formula & symmetry & theory & D_calc [g cm⁻³] & signed distance to the hull of all other phases (positive above) [meV per atom] & cohesive energy E_c [eV per atom] \\
\hline
ZnPtV2O8 & C2/m, #12 & r²SCAN & 5.56 & 6 & 5.17 \\